Simulation summary

With EV93, we obtain for rhombohedral Mg$_2$LuAu$_2$Ga$_2$ intermetallic (space group #166) an average DOS within approximately ±0.2 eV of the Fermi level of 0.432 states/eV per atom.
With r²SCAN, we obtain for orthorhombic Bi$_3$InSe$_2$Te$_4$ (space group #44) an average DOS within approximately ±0.2 eV of the Fermi level of 0.504 states/eV per atom.
With LDA, we obtain for tetragonal Ti$_4$O$_5$ (titanium oxide) (space group #87) (+2% isotropic strain within the (001) plane) an average DOS within approximately ±0.2 eV of the Fermi level of 0.502 states/eV per atom.
Calculations on CrFe3Te4 (space group P-43m) with optB88-vdW yield an average DOS within approximately ±0.2 eV of the Fermi level of 1.424 states/eV per atom, a degree of spin polarisation around E$_F$ of -27.88 % and a maximum spin magnetic moment on a single atom of 1.975 μ_B.
Calculations on tetragonal ordered Ba$_{0.5}$Ca$_{0.5}$TaO$_3$ (space group #123) (lattice fixed to that of BaSrTa$_2$O$_6$) with optB86b-vdW yield an average DOS within approximately ±0.2 eV of the Fermi level of 0.249 states/eV per atom.
With GGA-PBEsol, we obtain for Sr2ErPt4Al3 (space group P-4m2) an average DOS within approximately ±0.2 eV of the Fermi level of 0.911 states/eV per atom, a degree of spin polarisation around E$_F$ of -40.89 % and a maximum spin magnetic moment on a single atom of 2.550 μ_B.
With optB88-vdW, we obtain for orthorhombic CaSrAsN (space group #63) (lattice fixed to that of SrCaAuN) an average DOS within approximately ±0.2 eV of the Fermi level of 0.398 states/eV per atom.
Calculations on CuAu I (+0.8% [110] uniaxial strain) with WC yield an average DOS within approximately ±0.2 eV of the Fermi level of 0.305 states/eV per atom, a ΔE vs. the undeformed cell of 0.192 meV atom⁻¹ and an applied uniaxial stress (σ > 0 for tension) of 0.644 GPa.
With GGA-PBEsol, we obtain for Hf2SiGe (space group Pmc21) an average DOS within approximately ±0.2 eV of the Fermi level of 0.200 states/eV per atom.
Calculations on orthorhombic LaIrSn$_2$ intermetallic (space group #63) with HISS yield an average DOS within approximately ±0.2 eV of the Fermi level of 0.341 states/eV per atom.
Calculations on tetragonal CaLaSe$_2$ (calcium lanthanum selenide) (space group #123) (-0.75% isotropic strain within the (001) plane) with PBEsol+SOC yield an average DOS within approximately ±0.2 eV of the Fermi level of 0.339 states/eV per atom, an average band velocity magnitude at E$_F$ of 7.053 10⁵ m/s, a ΔE vs. the undeformed cell of 1.680 meV atom⁻¹ and a mean in-plane normal stress in the tension-positive convention of -1.376 GPa.
With rSCAN, we obtain for tetragonal Zr$_2$Rh intermetallic (space group #139) an average DOS within approximately ±0.2 eV of the Fermi level of 0.741 states/eV per atom and an average band velocity magnitude at E$_F$ of 3.629 10⁵ m/s.
With r²SCAN, we obtain for tetragonal IrCo$_8$ intermetallic (space group #139) an average DOS within approximately ±0.2 eV of the Fermi level of 0.721 states/eV per atom, a degree of spin polarisation around E$_F$ of -61.59 % and a maximum spin magnetic moment on a single atom of 1.993 μ_B.
Calculations on tetragonal CaCu$_6$Si$_2$ (calcium copper silicide) (space group #123) with GGA-PBEsol yield an average DOS within approximately ±0.2 eV of the Fermi level of 0.283 states/eV per atom.
Calculations on rhombohedral LaLuPBi (space group #160) with r²SCAN yield an average DOS within approximately ±0.2 eV of the Fermi level of 0.155 states/eV per atom and an average band velocity magnitude at E$_F$ of 5.407 10⁵ m/s.
With LAK, we obtain for hexagonal BaPd$_5$ intermetallic (space group #191) an average DOS within approximately ±0.2 eV of the Fermi level of 0.868 states/eV per atom.
With GGA-PBEsol, we obtain for tetragonal Ag$_5$Cu$_3$ intermetallic (space group #107) (under uniaxial strain of -3% in the [100] direction, other dimensions fixed) an average DOS within approximately ±0.2 eV of the Fermi level of 0.249 states/eV per atom, a ΔE vs. the undeformed cell of 7.433 meV atom⁻¹ and an applied uniaxial stress (σ > 0 for tension) of -5.677 GPa.
With GGA-PBEsol, we obtain for orthorhombic Sr$_3$Al$_2$Ge$_2$ (strontium aluminum germanide) (space group #71) (-1.5% isotropic strain within the (100) plane) an average DOS within approximately ±0.2 eV of the Fermi level of 0.304 states/eV per atom, a ΔE vs. the undeformed cell of 3.972 meV atom⁻¹ and a mean in-plane normal stress in the tension-positive convention of -1.509 GPa.
Calculations on tetragonal TiNbMo$_6$ intermetallic (space group #123) (strained +3% in shear between [110] and [001]) with rMS-RPBEl yield an average DOS within approximately ±0.2 eV of the Fermi level of 0.598 states/eV per atom.
Calculations on Ta2W3Ti2 (space group R-3m) (on the lattice of Ta2W3Mo2) with optB88-vdW yield an average DOS within approximately ±0.2 eV of the Fermi level of 1.256 states/eV per atom.
With WC, we obtain for cubic Ti$_3$Sn intermetallic (space group #221) an average DOS within approximately ±0.2 eV of the Fermi level of 1.496 states/eV per atom and an average band velocity magnitude at E$_F$ of 1.949 10⁵ m/s.
Calculations on rhombohedral Pt$_2$Cu$_3$Ga$_2$ intermetallic (space group #160) (+3% [0001] uniaxial strain) with GGA-PBEsol yield an average DOS within approximately ±0.2 eV of the Fermi level of 0.411 states/eV per atom, a ΔE vs. the undeformed cell of 7.449 meV atom⁻¹ and an applied uniaxial stress (σ > 0 for tension) of 5.710 GPa.
Calculations on orthorhombic TiNbRu$_2$Co$_2$ intermetallic (space group #44) (+2.25% isotropic strain within the (010) plane) with r²SCAN+rVV10 yield an average DOS within approximately ±0.2 eV of the Fermi level of 1.214 states/eV per atom.
With r²SCAN, we obtain for TaC (space group P63/mmc) an average DOS within approximately ±0.2 eV of the Fermi level of 0.406 states/eV per atom and an average band velocity magnitude at E$_F$ of 6.571 10⁵ m/s.
With r²SCAN, we obtain for trigonal WMoCo intermetallic (space group #156) an average DOS within approximately ±0.2 eV of the Fermi level of 0.695 states/eV per atom, an average band velocity magnitude at E$_F$ of 4.915 10⁵ m/s, a degree of spin polarisation around E$_F$ of 2.95 % and a maximum spin magnetic moment on a single atom of 1.671 μ_B.
With BEEF-vdW, we obtain for tetragonal TiMnCo$_6$ intermetallic (space group #123) (remark: doubtful) an average DOS within approximately ±0.2 eV of the Fermi level of 1.383 states/eV per atom, a degree of spin polarisation around E$_F$ of -39.85 % and a maximum spin magnetic moment on a single atom of 2.868 μ_B.
Calculations on WTi2Ge2Si4 (space group C2/m) with MS-B86bl yield an average DOS within approximately ±0.2 eV of the Fermi level of 0.428 states/eV per atom.
Calculations on cubic PtRh$_3$Al$_4$ intermetallic (space group #229) (lattice fixed to that of PtNi$_3$Al$_4$) with HSE yield an average DOS within approximately ±0.2 eV of the Fermi level of 0.355 states/eV per atom, an elastic stiffness coefficient c$_{11}$ of 226.7 GPa, an elastic stiffness coefficient c$_{12}$ of 314.6 GPa and an elastic stiffness coefficient c$_{44}$ of 143.0 GPa.
With r²SCAN, we obtain for ZrZnPbAl (space group Pmmm) an average DOS within approximately ±0.2 eV of the Fermi level of 0.439 states/eV per atom, a G$_{Hill}$ of 34.31 GPa, a polycrystalline Young's modulus (Hill) of 91.16 GPa, a Voigt-Reuss-Hill Poisson ratio ν$_{VRH}$ of 0.329, a polycrystalline longitudinal elastic wave velocity v$_l$ of 4.028 km s⁻¹ and a polycrystalline shear wave velocity of 2.035 km s⁻¹.
Calculations on tetragonal Cu$_2$AgAsSe$_4$ (space group #111) with GGA-PBEsol yield an average DOS within approximately ±0.2 eV of the Fermi level of 0.645 states/eV per atom, a G$_{Hill}$ of 15.35 GPa, a polycrystalline Young's modulus (Hill) of 41.27 GPa, an elastic stiffness coefficient c$_{11}$ of 78.57 GPa, an elastic stiffness coefficient c$_{12}$ of 37.44 GPa and an elastic stiffness coefficient c$_{13}$ of 31.30 GPa.
With HSE, we obtain for UAuCu4 (space group F-43m) (+2.4% uniaxial strain along [001]) (remark: not the ground state) an average DOS within approximately ±0.2 eV of the Fermi level of 0.509 states/eV per atom, a degree of spin polarisation around E$_F$ of 9.74 % and a maximum spin magnetic moment on a single atom of 1.928 μ_B.
With HISS+SOC, we obtain for tetragonal ScTa$_2$In$_4$ intermetallic (space group #139) an average DOS within approximately ±0.2 eV of the Fermi level of 0.314 states/eV per atom.